Calculations on the aqueous cleavage of the Si-N bond of Si(OH)3-N(SiH3)2 (a cluster model of silicon nitride) by F⁻ (3 further explicit waters, etchant at 1 mol/L, associative path) with DLPNO-CCSD(T)/CBS//B3LYP-D4 plus ωB97M-V/SMD solvation (remark: this method missed its lab check; in ωB97M-V/SMD it lies below a neighboring minimum, so is no barrier from that side) yield a Gibbs energy ΔG at 25 °C of transition state 3 (silicon–nitrogen bond cleavage accompanied by hydrogen transfer) referenced to infinitely separated reactants of 81.5 kJ/mol.

Calculations on an O vacancy in amorphous In-Zn oxide (In:Zn = 1:2) (156-atom sample no. 2) with HISS (remark: a learned potential made the glass; not checked against measurements; corrected for the glass's own relaxation) yield an E$_{c}$ − E(+2/0), lowest-energy site for each charge state of -0.09 eV.

With rev-vdW-DF2, we obtain for CHCHCHCHCH* → CHCHCHCHC* + H* on Ru(10-11) (remark: not checked against measurements) a reaction energy E$_{rxn}$, non-interacting separate adsorbates of -0.70 eV.

Calculations on an O atom (bonded to 1 Ga and 2 Zn; 2.71 Å from the defect) at interstitial H (charge -1; as H on metal; nearest metals Zn at 1.7 Å, In at 1.9 Å, Zn at 2.7 Å, In at 2.9 Å and Ga at 3.3 Å) in amorphous InGaZnO$_{4}$ with HSE06 on r2SCAN geometries (remark: such values missed their lab check; a learned potential made the glass; usually not the lowest form at this charge; includes a lasting rearrangement of the glass; the sign means little, as η is near 1) yield a ¹⁷O quadrupolar coupling constant C_Q of -4.01 MHz.

With ωB97X-D3(BJ), we obtain for gaseous WOCl4(NHMe2)⁻ (doublet, anion of: tetrachloro(dimethylamine)oxotungsten) a Hirshfeld spin density on O of -0.04, a lowest Hirshfeld spin population among the chlorine atoms of 0.05, a maximum Hirshfeld N$_{α}$ − N$_{β}$ on one Cl atom of 0.06 and a Hirshfeld spin population on the dimethylamine ligand of 0.01.

Calculations on a neutral Si atom interacting with a second neutral Si atom in vacuum (putative electronic ground state) with scalar-relativistic r2SCAN yield a highest occupied molecular orbital (HOMO) energy at r = 0.4 Å of -6.54 eV, a highest occupied molecular orbital (HOMO) energy at r = 0.45 Å of -4.20 eV, a highest occupied molecular orbital (HOMO) energy at r = 0.5 Å of -6.37 eV, a highest occupied molecular orbital (HOMO) energy at r = 0.6 Å of -6.98 eV, a highest occupied molecular orbital (HOMO) energy at r = 0.7 Å of -7.21 eV and a highest occupied molecular orbital (HOMO) energy at r = 0.8 Å of -7.24 eV.

With rev-vdW-DF2, we obtain for the band of the bend of OH bonded to two Hf (the lower in wavenumber of 2 such; one mode per cell) at the reacting site before the step O-H* + SiMe2(NMe2)2 → O-SiMe2(NMe2)* + HNMe2 on OH-covered monoclinic HfO$_{2}$(-111) (2.3 terminal OH nm⁻², 2.3 bridging OH nm⁻²) (computational cell 1.3 nm² in area) (remark: such values missed their lab check in r2SCAN+rVV10) a harmonic normal-mode frequency of 947 1/cm.

With rev-vdW-DF2, we obtain for MoO(OH)(a) → MoO(a) + OH(a) on the molybdenum (321) surface (remark: this method puts whole depositions too far uphill) a reaction energy E$_{rxn}$, non-interacting separate adsorbates of -0.47 eV.